DFT results

formula  case  method  remark  C_Q(¹⁷O) [MHz]
melt-quenched amorphous InGaZnO₄ (quench rate 270 K/ps)  O atom (bonded to 2 In and 2 Zn; 2.54 Å from the defect) at an O vacancy (charge 0; the missing O was bonded to 2 In, 1 Ga and 1 Zn; nearest metals Ga at 1.5 Å, Zn at 2.2 Å, In at 2.3 Å, In at 2.8 Å and Ga at 3.3 Å)  LAK on r2SCAN geometries  such values missed their lab check; a learned potential made the glass  4.48